amorphous HfO2 with 6.7 OH per nm², reaction O-H* + ZrCl4 → O-ZrCl3* + HCl, 1.19 nm² cell by r2SCAN+rVV10 (remark: includes a surface proton's move; one patch of a glass that a learned potential made) -> length of the new Zr-O bond in the product 2.16 Å